Computed values

Q: What does GGA-PBEsol give for CrFe2AlB4 (No. 47)?
A: The electronic density of states near the Fermi level (within about 0.4 eV) is 0.494 states/eV per atom, the spin polarization near the Fermi level is -9.48 % and the largest on-site spin moment is 1.153 μ_B.

Task: estimate the vdW-DF result for the neutral tantalum vacancy in K3ScTa2O9 (No. 164) (supercell size: 30 atoms).
Answer: electronic density of states near the Fermi level (within about 0.4 eV) 0.538 states/eV per atom

Task: estimate the rev-vdW-DF2 result for NbPdTe2 (No. 14).
Answer: electronic density of states near the Fermi level (within about 0.4 eV) 0.494 states/eV per atom

Q: What does HSE give for a tin-on-aluminum substitution (next to 12 Al) in NiAl7 (No. 225) (1-in-28 replacement)?
A: The electronic density of states near the Fermi level (within about 0.4 eV) is 0.342 states/eV per atom.